Simulation summary

F diffusion along the (11-21)[1-100] symmetric tilt grain boundary in hcp Ru / RPBE (remark: the same calculation in r2SCAN missed its lab check) / activation energy Q for diffusion parallel to [1-100], incl. any defect formation: 2.15 eV / activation energy Q for diffusion parallel to [11-2-6], incl. any defect formation: 2.15 eV / activation energy in the easiest direction minus the bulk value: 0.21 eV / activation energy of the triple product sδD_gb minus that of bulk diffusion (easiest direction): -0.85 eV
B transport along the Σ11 (113)/[1-10] symmetric tilt grain boundary in face-centred cubic Cu / RPBE (remark: the same calculation in r2SCAN missed its lab check) / activation energy Q for diffusion parallel to [1-10], incl. any defect formation: 1.48 eV / activation energy Q for diffusion parallel to [33-2], incl. any defect formation: 1.48 eV / activation energy in the easiest direction minus the bulk value: 0.60 eV / activation energy of the triple product sδD_gb minus that of bulk diffusion (easiest direction): -0.36 eV